DFT results

A W atom (bonded to 10 W at 2.59 to 3.18 Å, 1 Si at 2.68 Å and 1 Hf at 3.34 Å; bonded to the added Si; in the electrode's outer plane) at Si on Hf's site (2.0 Å into the monoclinic HfO2(010) from the electrode's outer plane) in a stack of W(110)/m-HfO2(010)/W(110) MIM structure with 5.6 added oxygen atoms per nm² was studied in LAK ΔSCF on r2SCAN geometries (remark: atoms' shifts narrowly missed their lab check; one small model of the interface; includes a wider rearrangement of the stack), where its Fermi-level-referenced W 4f7/2 binding energy (calibrated with one measured line) equals 30.63 eV and its ΔEB(W 4f) relative to the electrode-interior average without the defect equals -0.53 eV.
A surface W atom (bonded to H and 10 W, and to C and Ga of the adsorbate; 0.1 Å above the adsorbate-free surface's top heavy atom; one of 2 alike) beside intact adsorbed GaMe3 on bare W(110) (coverage 0.88 per nm²) was studied in PBEsol ΔSCF on r2SCAN+rVV10 geometries (remark: its lab check passed, but had no case like this; at best metastable, as a reacted form is lower), where its W 4f7/2 core-level binding energy relative to EF (calibrated against one experimental peak) equals 31.33 eV and its W 4f7/2 relative binding energy (substrate line set to zero) equals -0.06 eV.
A W atom (bonded to 6 C) of intact adsorbed W(CO)6 on monoclinic ZrO2(-111) hydroxylated to 4.5 bridged OH groups/nm² (surface coverage 0.75 nm⁻²) was studied in r2SCAN ΔSCF on r2SCAN+rVV10 geometries (remark: its lab check passed, but had no case like this; its calibration, in a metal, may not carry over; less sure for a transition metal in a compound), where its binding energy Eb of the tungsten 4f7/2 level with respect to the vacuum level of the surface without adsorbates (calibrated to one measured line) equals 37.48 eV.
Within r2SCAN ΔSCF on r2SCAN+rVV10 geometries, a W atom (in F5W; bonded to 5 F, and to N of the surface) of the adsorbed product of the step WF6 → WF5* + F* on clean GaN(10-10) (surface coverage 1.01 nm⁻²) (remark: its lab check passed, but had no case like this; its calibration, in a metal, may not carry over; the product may have lower forms; less sure, as electrons probably drifted into a level that the hole pulls down; functionals disagree widely; less sure for a transition metal in a compound) is found to have a binding energy Eb of the tungsten 4f7/2 level with respect to the vacuum level of the surface without adsorbates (calibrated to one measured line) of 41.21 eV.
Within PBEsol ΔSCF on r2SCAN+rVV10 geometries, a W atom (in F5W; bonded to 5 F, and to 3 Pd of the surface) of the adsorbed product of the step WF6 → WF5* + F* on clean Pd(111) (surface coverage 0.95 nm⁻²) (remark: its lab check passed, but had no case like this; its calibration, in a metal, may not carry over; the product may have lower forms; less sure for a transition metal in a compound) is found to have a W 4f7/2 core-level binding energy relative to EF (calibrated against one experimental peak) of 34.07 eV.
Within r2SCAN ΔSCF on r2SCAN+rVV10 geometries, a W atom (in F5W; bonded to 5 F, and to 2 O of the surface) of the adsorbed product of the step O-H* + WF6 → O-WF5* + HF on La2O3(0001) (hexagonal, hydroxylated, 10.0 OH/nm²) (surface coverage 0.83 nm⁻²) (remark: its lab check passed, but had no case like this; one of several forms of this termination; the surface is metastable, as it has a lower form; its calibration, in a metal, may not carry over; the product may have lower forms; a little less sure, as it converged slowly; less sure for a transition metal in a compound) is found to have a binding energy Eb of the tungsten 4f7/2 level with respect to the vacuum level of the surface without adsorbates (calibrated to one measured line) of 39.63 eV.
Within PBEsol ΔSCF on HSE06 geometries, an added W atom (bonded to 4 O at 1.74 to 1.82 Å; 1.4 Å into the amorphous InGaZnO4 from the interface) at W on Ga's site with added F (charge +2; at the interface) in a stack of amorphous Al2O3 on amorphous InGaZnO4 (remark: atoms' shifts narrowly missed their lab check; one small model of the interface; includes a wider rearrangement of the stack; atoms move off their sites; a final state kept from drawing electrons into an empty level) is found to have a W 4f7/2 BE vs. amorphous InGaZnO4 VBM (calibrated to one measured line) of 33.55 eV.
A W atom (in Cl3OW; bonded to O and 3 Cl, and to 3 Co of the surface) of reacted WOCl4 (split into Cl3OW (on Co) and Cl (on Co)) on clean Co(0001) (surface coverage 1.19 nm⁻²) was studied in r2SCAN ΔSCF on r2SCAN+rVV10 geometries (remark: its lab check passed, but had no case like this; its calibration, in a metal, may not carry over; other products may be lower; less sure for a transition metal in a compound), where its W 4f7/2 core-level binding energy relative to EF (calibrated against one experimental peak) equals 32.55 eV.
Within HSE06 ΔSCF on r2SCAN+rVV10 geometries, a W atom (bonded to 4 N, and to O of the surface) of intact adsorbed W(NtBu)2(NMe2)2 on a-Al2O3 with OH coverage of 7.2 nm⁻² (surface coverage 0.45 nm⁻²) (remark: its lab check passed, but had no case like this; one small patch, and a learned potential made the glass; the surface is metastable, as it has a lower form; its calibration, in a metal, may not carry over; at best metastable, as a reacted form is lower; less sure for a transition metal in a compound) is found to have a binding energy Eb of the tungsten 4f7/2 level with respect to the vacuum level of the surface without adsorbates (calibrated to one measured line) of 38.81 eV.